First-principles data

monoclinic AgCo2Pd (P2/m), spins ferromagnetic
functional: rSCAN
average DOS within approximately ±0.4 eV of the Fermi level: 0.860 states/eV per atom
spin polarization near the Fermi level: -70.14 %
largest atomic spin magnetic moment: 2.152 μ_B

orthorhombic NbO4Ti (Pmn2_1)
functional: PBEsol
remark: doubtful
average DOS within approximately ±0.4 eV of the Fermi level: 0.420 states/eV per atom

YRu4Al8 (I4/mmm)
functional: RPBE
average DOS within approximately ±0.4 eV of the Fermi level: 0.715 states/eV per atom

TaMn6Al3As3 (P-6m2)
functional: PBEsol
average DOS within approximately ±0.4 eV of the Fermi level: 0.677 states/eV per atom
spin polarization near the Fermi level: 6.53 %
largest atomic spin magnetic moment: 1.950 μ_B

trigonal SSeTa (P3m1)
functional: PBE+D3(BJ)
remark: doubtful
average DOS within approximately ±0.4 eV of the Fermi level: 0.628 states/eV per atom

trigonal Ag5Al5Cu2 (P3m1), on the lattice of Ag5Cu2In5
functional: rev-vdW-DF2
remark: doubtful: a control may not isolate what it is meant to, or may not be quite as described
average DOS within approximately ±0.4 eV of the Fermi level: 0.362 states/eV per atom

trigonal S4Se4TaW3 (P3m1), +3.6% shear strain between [1-100] and [11-20]
functional: GFN1-xTB (tight binding)
average DOS within approximately ±0.4 eV of the Fermi level: 0.288 states/eV per atom
strain energy per atom: 5.194 meV per atom
shearing stress (τ): 2.624 GPa

CuCr2O4 (Fd-3m), +1.5% biaxial strain in the (111) plane, other dimensions held
functional: PBE
remark: doubtful
average DOS within approximately ±0.4 eV of the Fermi level: 0.518 states/eV per atom
spin polarization near the Fermi level: 98.56 %

orthorhombic MoNbSe8W2 (Pmm2), +2% uniaxial strain along [001]
functional: PBE
remark: doubtful: the average over energy may be far from the value at the Fermi level itself, and can even change the other way
average DOS within approximately ±0.4 eV of the Fermi level: 0.268 states/eV per atom

orthorhombic Ag12SbSn3 (Pmm2), +1% uniaxial strain along [100]
functional: PBEsol
average DOS within approximately ±0.4 eV of the Fermi level: 0.255 states/eV per atom
strain energy per atom: 0.506 meV per atom
uniaxial stress (tension positive): 0.829 GPa

rhombohedral CsO6Te2 (R-3m), -1% biaxial strain in the (11-20) plane
functional: PBEsol
remark: doubtful: the cells may differ in a second way, such as a distortion that only some of them made, so their differences needn't come from the stated change
average DOS within approximately ±0.4 eV of the Fermi level: 0.070 states/eV per atom
strain energy per atom: 5.464 meV per atom
average in-plane stress (tensile positive): -1.799 GPa

orthorhombic HfNb3O8 (Pmm2)
functional: r²SCAN
remark: doubtful
average DOS within approximately ±0.4 eV of the Fermi level: 0.747 states/eV per atom